Computed values

* tetragonal Ba2Rh (space group P42/mnm), (100) surface, 10.7 Å thin film: r²SCAN+SOC calculated VBM–CBM gap 0.00 eV